compound, symmetry, case, theory, result
Zn4HgS3Se2, "Imm2, #44", +2.4% biaxial strain parallel to (100), OFR2, calculated band gap 0.79 eV
TaCrMg2N4, "P2/m, #10", uniaxial strain ∥ [100]: +0.75%, DFT (r2SCAN), "largest spin moment on one atom 2.734 μB; energy relative to the unstrained cell 0.691 meV/atom; uniaxial stress, positive in tension 3.183 GPa"
PbCdSTe, R3m, -, DFT (r2SCAN), mean electron effective mass 0.38 electron masses
Y2TaAs3O, Immm, -, DFT (PBEsol), density of states within about 0.2 eV of the Fermi level 0.173 states/eV per atom; shear modulus (Hill average) 40.49 GPa; Young's modulus (Hill average) 108.1 GPa; Poisson's ratio (Hill average) 0.335; longitudinal speed of sound in a polycrystal 4.877 km/s; transverse speed of sound in a polycrystal 2.430 km/s
Al3Ga5TeSe7, "P3m1, #156", -0.75% biaxial strain parallel to (0001), HSE06+D3, "calculated smallest direct gap 1.393 eV; energy relative to the unstrained cell 1.142 meV/atom; mean in-plane stress, positive in tension -0.877 GPa"
AlYCO, "R-3m, #166", "uniaxially strained by -2.4% along [11-20], zero transverse strain", SevenNet-l3i5 (machine-learned potential), "energy relative to the unstrained cell 7.069 meV/atom; uniaxial stress, positive in tension -7.089 GPa"
C16H10ZnN4S4, "C2, #5", -, DD-r²SCANH, calculated smallest direct gap 4.866 eV
GaZnMn4C2, "P-6m2, #187", -, PBEsol+SOC, net magnetic moment 1.00 μB per atom
OsKOCl4, "C2/m, #12", "uniaxially strained by +1.6% along [010], zero transverse strain", r²SCAN+D3(BJ), "density of states within about 0.2 eV of the Fermi level 0.530 states/eV per atom; spin polarisation near the Fermi level -66.61 %; energy relative to the unstrained cell 3.943 meV/atom; uniaxial stress, positive in tension 3.557 GPa"
PbAuY, "P6_3/mmc, #194", -, DFT (PBEsol), bulk modulus 79 GPa
In3Ru2Mn, "P4/mmm, #123", same cell size and shape as MnCo2In3, DFT (PBEsol), density of states within about 0.2 eV of the Fermi level 0.771 states/eV per atom; spin polarisation near the Fermi level -11.08 %; largest spin moment on one atom 2.767 μB; magnetocrystalline anisotropy (positive for an easy axis) 0.000 meV/atom; magnetocrystalline anisotropy per volume (positive for an easy axis) -0.003 MJ/m³; orbital moment of the most magnetic element 0.030 μB
LaPt5As, P4/mmm, -, hybrid DFT (HSE06), density of states within about 0.2 eV of the Fermi level 0.299 states/eV per atom